Crystal & System & Theory & Remark & Ga share of the CB edge [%] & Conduction band edge spin splitting (minority minus majority) [eV] \\
\hline
Ga-substituted 4H-SiC (P63mc, dopant concentration 7.6×10²⁰ cm⁻³, 1.56% of C positions) & periodic neutral impurity centers of 3m symmetry, hexagonal site with a first shell of 4 Si, pristine r2SCAN lattice vectors, non-SOC calculation & HSE06 on r²SCAN geometries & not checked against measurements; another form is close in energy, and other methods may prefer it & 1.8 & 0.006 \\
zinc-blende SiC (3C, F-43m) with 3.7% Ga substitution on the Si sublattice (1.8×10²¹ dopants/cm³) & periodic charge-neutral doping, pristine r2SCAN lattice constants, SOC not included & HSE06 on r²SCAN geometries & not checked against measurements & 2.4 & 0.001 \\